First-principles data

Within HSE06+D3, BiNO₂F₆ (Cmmm, orthorhombic) (P = 6 GPa) (remark: doubtful: two programs disagree under rVV10) is found to have a unit-cell parameter a of 6.725 Å and a relative volume variation of -18.01 %.